freestanding HfO₂ membrane with (100) faces and 8 cation layers, derived from the tetragonal P42/nmc polymorph, indexed on a 3.6 × 3.6 × 5.2 Å cell, 2×1 cell, bare; r²SCAN+rVV10 (remark: not checked against measurements; it may have no barrier to the lower form; only metastable); mean QTAIM charge of the cations in cation plane 1 from the surface with the higher vacuum level 2.57 e; mean QTAIM charge of the cations in cation plane 2 from the surface with the higher vacuum level 2.65 e; mean QTAIM charge of the cations in cation plane 3 from the surface with the higher vacuum level 2.66 e; mean QTAIM charge of the cations in cation plane 4 from the surface with the higher vacuum level 2.67 e; mean QTAIM charge of the cations in cation plane 5 from the surface with the higher vacuum level 2.67 e; mean QTAIM charge of the cations in cation plane 6 from the surface with the higher vacuum level 2.67 e
free-standing (011) slab of nonpolar orthorhombic (Pbcn) Hf₀.₅Zr₀.₅O₂ with 8 cation layers, indexed on a 4.9 × 5.7 × 5.2 Å cell, Hf and Zr in alternate planes, with 2 H2O taken up on each face per 38 Å² cell; r²SCAN+rVV10 (remark: not checked against measurements; it may have no barrier to the lower form; sensitive to the arrangement of H; only metastable); mean QTAIM charge of the cations in cation plane 1 from the surface with the higher vacuum level 2.66 e; mean QTAIM charge of the cations in cation plane 2 from the surface with the higher vacuum level 2.68 e; mean QTAIM charge of the cations in cation plane 3 from the surface with the higher vacuum level 2.68 e; mean QTAIM charge of the cations in cation plane 4 from the surface with the higher vacuum level 2.68 e; mean QTAIM charge of the cations in cation plane 5 from the surface with the higher vacuum level 2.68 e; mean QTAIM charge of the cations in cation plane 6 from the surface with the higher vacuum level 2.68 e